When a (0001)-oriented hexagonal ScAuGe surface (space group P6<sub>3</sub>mc, hexagonal) is calculated with r2SCAN, the surface formation energy is 1.31 J/m^2.
We ran r2SCAN on a (110)-oriented cubic NiCd surface (space group Fd-3m, cubic) and found that its surface formation energy is 1.26 J/m^2.
When a (011)-oriented orthorhombic Ti<sub>2</sub>GeO<sub>6</sub> surface (space group Ibam, orthorhombic) is calculated with r2SCAN+rVV10, the surface formation energy is 0.81 J/m^2.
We ran r2SCAN on hexagonal N1 Pb1 Zr2(101̄2) (space group P6₃/mmc) and found that its surface formation energy is 1.28 J/m^2.
We ran r2SCAN+rVV10 on the (10-11) surface of RbLi6TaO6 (space group R-3m) (remark: may be polar) and found that its surface formation energy is 1.12 J/m^2.
When a (211)-oriented tetragonal Si<sub>2</sub>H<sub>2</sub>S<sub>3</sub> surface (space group P-42<sub>1</sub>c, tetragonal) is calculated with r2SCAN+rVV10, the surface formation energy is 0.16 J/m^2.
We ran r2SCAN+U+rVV10 on a (112)-oriented orthorhombic Cu<sub>3</sub>SiO<sub>4</sub> surface (space group Cccm, orthorhombic) and found that its surface formation energy is 1.03 J/m^2.
When a (11-20)-oriented rhombohedral SnNb<sub>2</sub>(CP<sub>3</sub>O<sub>12</sub>)(PO<sub>4</sub>)<sub>3</sub> surface (space group R3, rhombohedral) is calculated with r2SCAN (remark: perhaps lowered by a distortion), the surface formation energy is 0.86 J/m^2.
We ran r2SCAN on a (010)-oriented surface of monoclinic ScTa(PO<sub>4</sub>)<sub>2</sub>(SO<sub>4</sub>) (space group Cc, monoclinic) and found that its surface formation energy is 1.09 J/m^2.
We ran r2SCAN on a (100)-oriented cubic Sr<sub>6</sub>In<sub>2</sub>O surface (space group Fm-3m, cubic) and found that its surface formation energy is 0.51 J/m^2.
We ran r2SCAN on the (013) surface of Ti6ON2 (space group Pnnm) and found that its surface formation energy is 2.65 J/m^2.
When a (001)-oriented tetragonal AgCuCdGeSe<sub>4</sub> surface (space group I-4, tetragonal) is calculated with r2SCAN+rVV10, the surface formation energy is 0.56 J/m^2.